Simulation summary

crystal	space group	method	E$_{form}$ [eV atom⁻¹]
LaBaSbSe	#216	r2SCAN	-1.89
W$_{2}$Tm$_{3}$O$_{3}$S$_{4}$Cl$_{3}$	#143	vdW-DF-cx	-2.35
Be$_{2}$Zr	#194	PBEsol	-0.16
ZnGeO$_{3}$ ilmenite	-	r2SCAN	-1.76